Calculated properties

one Se atom on free-standing monolayer 1H-MoS2 with O in place of one S of the upper face by transition-state theory on rev-vdW-DF2 on r2SCAN+rVV10 geometries (remark: not checked against measurements; bonds of the sheet break open; new bonds form within the sheet; the atom probably desorbs more easily than it passes; rough, by a factor of ten or more; no tunnelling) → log10 of the rate of crossing the barrier through the sheet in s⁻¹ (from where it lands from above, 25 °C) -103.8, log10 of the rate of crossing the barrier through the sheet in s⁻¹ (from where it lands from above, 400 °C) -39.4
single Se atom on free-standing 1L h-BN with a 21.8° 5–7 tilt grain boundary and B–B bonds, after relaxation the defect differs on its two sides, one called upper by transition-state theory on rev-vdW-DF2 on r2SCAN+rVV10 geometries (remark: not checked against measurements; bonds of the sheet break open; the atom probably desorbs more easily than it passes; rough, by a factor of ten or more; no tunnelling) → log10 of the rate of crossing the barrier through the sheet in s⁻¹ (from where it lands from above, 25 °C) -79.8, log10 of the rate of crossing the barrier through the sheet in s⁻¹ (from where it lands from above, 400 °C) -28.5
one Cl atom on free-standing monolayer 1H-WSe2 with one Se vacancy in the upper face by transition-state theory on rev-vdW-DF2 on r2SCAN+rVV10 geometries (remark: not checked against measurements; bonds of the sheet break open; the atom probably desorbs more easily than it passes; rough, by a factor of ten or more; no tunnelling) → log10 of the rate of crossing the barrier through the sheet in s⁻¹ (from where it lands from above, 25 °C) -99.4, log10 of the rate of crossing the barrier through the sheet in s⁻¹ (from where it lands from above, 400 °C) -37.0
one O guest atom on a free-standing graphene sheet with a one-ring, six-atom pore whose 6 pore-edge carbons each hold one F by transition-state theory on RPBE-D3(0) on r2SCAN+rVV10 geometries (remark: not checked against measurements; only between two bound sites, not for getting free; rough, by a factor of ten or more; no tunnelling) → log10 of the rate of crossing the barrier through the sheet in s⁻¹ (from where it lands, 25 °C) -0.6, log10 of the rate of crossing the barrier through the sheet in s⁻¹ (from where it lands, 400 °C) 7.0
one N guest atom on a free-standing graphene sheet with a one-ring, six-atom pore whose 6 pore-edge carbons each hold one H by transition-state theory on r2SCAN+rVV10 (remark: not checked against measurements; bonds of the sheet break open; rough, by a factor of ten or more; no tunnelling) → log10 of the rate of crossing the barrier through the sheet in s⁻¹ (from where it lands, 25 °C) -2.2, log10 of the prefactor for crossing the barrier through the sheet in s⁻¹ (from where it lands, 25 °C) 12.9, log10 of the rate of crossing the barrier through the sheet in s⁻¹ (from where it lands, 400 °C) 6.3, log10 of the prefactor for crossing the barrier through the sheet in s⁻¹ (from where it lands, 400 °C) 12.9
one Se atom on free-standing monolayer 1H-WS₂ with a double S vacancy spanning both faces at minimum separation by transition-state theory on r2SCAN+rVV10 (remark: not checked against measurements; bonds of the sheet break open; assumes that the spin changes freely; rough, by a factor of ten or more; no tunnelling) → log10 of the rate of crossing the barrier through the sheet in s⁻¹ (from where it lands, 25 °C) -60.5, log10 of the prefactor for crossing the barrier through the sheet in s⁻¹ (from where it lands, 25 °C) 12.4, log10 of the rate of crossing the barrier through the sheet in s⁻¹ (from where it lands, 400 °C) -19.8, log10 of the prefactor for crossing the barrier through the sheet in s⁻¹ (from where it lands, 400 °C) 12.4
free-standing 1H-MoS₂ monolayer with one top-face S monovacancy and a single C atom on the sheet by transition-state theory on rev-vdW-DF2 on r2SCAN+rVV10 geometries (remark: not checked against measurements; bonds of the sheet break open; new bonds form within the sheet; a lower site may be missing; only between two bound sites, not for getting free; rough, by a factor of ten or more; no tunnelling) → log10 of the rate of crossing the barrier through the sheet in s⁻¹ (from where it lands from above, 25 °C) -59.9, log10 of the rate of crossing the barrier through the sheet in s⁻¹ (from where it lands from above, 400 °C) -19.2
one S atom on free-standing monolayer h-BN with a six-atom pore (one ring) whose 6 edge atoms are each terminated by one H by transition-state theory on rev-vdW-DF2 on r2SCAN+rVV10 geometries (remark: not checked against measurements; bonds of the sheet break open; the atom probably desorbs more easily than it passes; rough, by a factor of ten or more; no tunnelling) → log10 of the rate of crossing the barrier through the sheet in s⁻¹ (from where it lands, 25 °C) -20.2, log10 of the rate of crossing the barrier through the sheet in s⁻¹ (from where it lands, 400 °C) -2.1